Simulation summary

Calculations on randomly placed Al atoms on Cu sites in Cu in Fm-3m (2.9 per 100 lattice sites, atoms at rest, averaged over directions) with PBEsol + Kubo-Greenwood (remark: not checked against measurements) yield a residual resistivity of 2.7 μΩ cm and a residual resistivity per defect concentration of 0.94 μΩ cm per % of sites.